Within SOGGA11, B$_{3}$N$_{2}$P (space group Imm2, No. 44) ((100) plane strained biaxially by +2.4%) is found to have a volume of 7.8 Å^3/atom.
Within DFT (PBEsol), SrFeOsO$_{6}$ (space group P312, No. 149) (remark: doubtful) is found to have a volume of 12.9 Å^3/atom.
Sb$_{2}$Ga$_{2}$AlN$_{5}$ (space group R3m, No. 160) was studied in DFT (r2SCAN), where its volume equals 14.6 Å^3/atom.
Within MACE-MPA-0 (machine-learned potential), SrCa4Bi2O2 (space group Pmm2) is found to have a volume of 26.1 Å^3/atom.
Within SevenNet-0 (machine-learned potential), Pd$_{2}$AuIn$_{3}$ (space group P-3m1, No. 164) is found to have a volume of 19.0 Å^3/atom.
Within EAM (force field), WTi$_{2}$Pt (space group P4/mmm, No. 123) is found to have a volume of 16.6 Å^3/atom.
ordered In$_{0.2}$Al$_{0.8}$As$_{0.2}$Sb$_{0.8}$ (space group R3m, No. 160) was studied in DFT (r2SCAN), where its volume equals 29.2 Å^3/atom.
Within HISS, CaYC4 (space group Cmmm) is found to have a volume of 14.5 Å^3/atom.
In4Ga2As3PSb2 (space group P1) was studied in PET-OMAD-S (machine-learned potential), where its volume equals 27.7 Å^3/atom.
ordered Sn$_{0.2}$Ge$_{0.8}$Se$_{0.8}$Te$_{0.2}$ (space group R3m, No. 160) ((0001) plane strained biaxially by +0.75%) was studied in hybrid DFT (HSE06), where its volume equals 25.2 Å^3/atom.
Within DFT (r2SCAN), LaYOs$_{4}$ (space group F-43m, No. 216) is found to have a volume of 18.6 Å^3/atom.
Within PBEsol+D3(BJ), Cs$_{2}$CaCl$_{4}$ (space group I4/mmm, No. 139) is found to have a volume of 32.9 Å^3/atom.